First-principles data

Compound & Case & Functional & Remark & Result \\
\hline
H:Si(111) surface & reaction GeH3SiH3(g) + H* → SiH3* + GeH4(g) (exchange with a surface group; the molecule's Si atom gives one of its own H atoms to the leaving group, and takes the surface's) at a surface Si atom, cell area 1.15 nm² & transition-state theory on HSE06-D3(BJ)//r²SCAN+rVV10 with a CCSD(T) cluster correction & not checked against measurements & log10 of the pseudo-first-order rate constant (s⁻¹) for reaction of a free site with the gas at 1 Torr and 400 °C -10.9; log10 of the pseudo-first-order rate constant (s⁻¹) for reaction of a free site with the gas at 1 Torr and 600 °C -7.8; log10 of the pseudo-first-order rate constant (s⁻¹) for reaction of a free site with the gas at 1 Torr and 800 °C -5.8; log10 of the pseudo-first-order rate constant (s⁻¹) for reaction of a free site with the gas at 1 Torr and 1000 °C -4.4; decadic logarithm of the unimolecular rate constant (s⁻¹) for reaction of the adsorbed complex at 400 °C -2.6; decadic logarithm of the unimolecular rate constant (s⁻¹) for reaction of the adsorbed complex at 600 °C 0.8 \\
Ge(100)-(2×1), with one F on each dimer atom & etch step (*Ge)2GeF2 + H2O(g) → (*Ge)GeF2(OH) + *GeH (H2O breaking the Ge-Ge back bond; once the site has reacted with 1 F2), 1.28 nm² cell & transition-state theory on rev-vdW-DF2//r²SCAN+rVV10 & r2SCAN+rVV10 missed its lab check on barriers & log₁₀[r(1 Torr, 25 °C)/s⁻¹] for reaction from the gas phase (r per free site) -9.8; log₁₀[r(1 Torr, 250 °C)/s⁻¹] for reaction from the gas phase (r per free site) -4.8; log₁₀[r(1 Torr, 600 °C)/s⁻¹] for reaction from the gas phase (r per free site) -2.0; decadic logarithm of the barrier-crossing rate constant in s⁻¹ from the adsorbed state at 25 °C -9.4; decadic logarithm of the barrier-crossing rate constant in s⁻¹ from the adsorbed state at 250 °C 0.0; decadic logarithm of the barrier-crossing rate constant in s⁻¹ from the adsorbed state at 600 °C 4.9 \\
low-cristobalite SiO2(101) with 4.9 OCH3 per square nanometre & etch step (*O)3Si(OCH3) + H2O(g) → (*O)3Si(OH) + CH3OH(g) (H2O replacing OCH3), cell area 1.63 nm² & transition-state theory on r²SCAN+rVV10 & this method missed its lab check on barriers & log₁₀[r(1 Torr, 25 °C)/s⁻¹] for reaction from the gas phase (r per free site) -15.4; log₁₀[r(1 Torr, 250 °C)/s⁻¹] for reaction from the gas phase (r per free site) -8.1; log₁₀[r(1 Torr, 600 °C)/s⁻¹] for reaction from the gas phase (r per free site) -4.1; decadic logarithm of the barrier-crossing rate constant in s⁻¹ from the adsorbed state at 25 °C -13.0; decadic logarithm of the barrier-crossing rate constant in s⁻¹ from the adsorbed state at 250 °C -2.8; decadic logarithm of the barrier-crossing rate constant in s⁻¹ from the adsorbed state at 600 °C 2.6 \\
β-Si3N4(0001) with 6.0 NH2 and 6.0 NH per nm² & reaction N-H* + SiMe2Cl2 → N-SiMe2Cl* + HCl (first ligand exchange), 1.50 nm² cell & transition-state theory on HSE06-D3(BJ)//r²SCAN+rVV10 with a ωB97M-V cluster correction & r2SCAN+rVV10 missed its lab check on barriers & log10 of the pseudo-first-order rate constant (s⁻¹) for reaction of a free site with the gas at 1 Torr and 100 °C -4.1; log10 of the pseudo-first-order rate constant (s⁻¹) for reaction of a free site with the gas at 1 Torr and 200 °C -3.4; log10 of the pseudo-first-order rate constant (s⁻¹) for reaction of a free site with the gas at 1 Torr and 300 °C -2.8; log10 of the pseudo-first-order rate constant (s⁻¹) for reaction of a free site with the gas at 1 Torr and 400 °C -2.5; decadic logarithm of the unimolecular rate constant (s⁻¹) for reaction of the adsorbed complex at 100 °C 2.2; decadic logarithm of the unimolecular rate constant (s⁻¹) for reaction of the adsorbed complex at 200 °C 4.2 \\